{"formula": "ordered Sn₀.₅Ge₀.₅Se₀.₅Te₀.₅", "sg": "Pmm2, orthorhombic", "xc": "DFT (PBE)", "E_f [eV per atom]": -0.2}
{"formula": "PdRuFe₄", "sg": "Cmme, orthorhombic", "xc": "DFT (PBE)", "E_f [eV per atom]": 0.1}
{"formula": "CSi₂", "sg": "Cm, monoclinic", "xc": "DFT (PBEsol)", "E_f [eV per atom]": 0.2}
{"formula": "Ba₂ScNbSe₆", "sg": "Fm3̄m, cubic", "xc": "MACE-MPA-0 (machine-learned potential)", "E_f [eV per atom]": -1.4}
{"formula": "PdNi", "sg": "P6̄m2, hexagonal", "xc": "PET-OMat-S (machine-learned potential)", "E_f [eV per atom]": 0.1}
{"formula": "ordered InAs₀.₇₅Sb₀.₂₅", "sg": "Pc, monoclinic", "xc": "r2SCAN meta-GGA", "remark": "doubtful: it includes the strain energy of another functional's geometry", "E_f [eV per atom]": -0.3}
{"formula": "PbVS₃", "sg": "P6₃/mmc, hexagonal", "xc": "DFT (PBE)", "E_f [eV per atom]": -0.6}
{"formula": "Nb₃V₃SnGe", "sg": "Pmm2, orthorhombic", "xc": "DFT (PBE)", "E_f [eV per atom]": -0.2}